HfO₂ in the monoclinic P21/c phase, clamped to the polar phase's (101) plane at -2% biaxial strain, in its own lowest orientation / r²SCAN+rVV10 (remark: the monoclinic phase is strongly distorted) / Bader charge of Hf (average): 2.73 e / Bader charge of O (average): -1.36 e
polar orthorhombic Hf₀.₅Zr₀.₅O₂ (space group Pca2₁), clamped to the polar phase's (001) plane at -2% biaxial strain, in its own lowest orientation, one quasi-random Hf16Zr16O64 cell / r²SCAN+rVV10 / Bader charge of Hf (average): 2.73 e / Bader charge of Zr (average): 2.69 e / Bader charge of O (average): -1.35 e